Simulation summary

compound, theory, remark, dissociation energy at 0 K [eV]
the gas-phase dissociation NbO(OH)2⁺ → NbO(OH)⁺ + OH, ωB97M-V//ωB97X-D3(BJ), not checked against measurements, 4.97
gas-phase Cl-loss channel [GeHF2Cl]⁺ → [GeHF2]⁺ + Cl, ωB97M-V//ωB97X-D3(BJ), not checked against measurements, 1.05
gas-phase dissociation SnH2(OMe)2⁻ → SnH(OMe)2⁻ + H, ωB97M-V//ωB97X-D3(BJ), not checked against measurements, 0.88
the gas-phase dissociation Ru(CO)3(PH3)⁺ → Ru(CO)2(PH3)⁺ + CO, ωB97M-V//ωB97X-D3(BJ), not checked against measurements; far from the other functionals, 1.60
gas-phase dissociation LaCl3(SMe2)⁺ → LaCl3 + Me2S⁺, ωB97M-V//ωB97X-D3(BJ), not checked against measurements, 0.73
gas-phase fragmentation of the ScCl2I⁻ anion to ScCl2⁻ and atomic iodine, ωB97M-V//ωB97X-D3(BJ), not checked against measurements, 4.06
the gas-phase dissociation AuMe2(PMe3)⁺ → AuMe(PMe3) + CH3⁺, ωB97M-V//ωB97X-D3(BJ), not checked against measurements, 4.12
gas-phase dissociation AlMe2(OH)⁺ → AlMe2⁺ + OH, ωB97M-V//ωB97X-D3(BJ), not checked against measurements, 2.49
the gas-phase dissociation OsO2Cl2⁻ → OsO2Cl + Cl⁻, ωB97M-V//ωB97X-D3(BJ), not checked against measurements, 1.81
the gas-phase dissociation GeH3(SH)⁻ → GeH3 + SH⁻, ωB97M-V//ωB97X-D3(BJ), not checked against measurements; the ion is at best metastable, 0.88
the gas-phase dissociation MoMeCl2⁺ → MoMeCl⁺ + Cl, ωB97M-V//ωB97X-D3(BJ), not checked against measurements, 3.59
unimolecular decomposition RuO(OH)⁻ → OH + RuO⁻ in vacuum, ωB97M-V//ωB97X-D3(BJ), not checked against measurements; a ground state's spin is unsure, 4.10